Computed values

At the DFT (PBEsol) level, interstitial O next to a vacancy of Al in Al2Ti [Cmmm] (vacancy on the 2b Al site, with the a axis shorter than b) (remark: not checked against measurements) shows a defect formation energy relative to the lowest-energy O site at the Al-rich limit where a native defect becomes spontaneous of 1.29 eV, a defect formation energy relative to the lowest-energy O site at the Ti-rich limit where a native defect becomes spontaneous of 0.55 eV and a formation energy relative to the most stable O site, at the midpoint of the chemical potential range of 0.92 eV.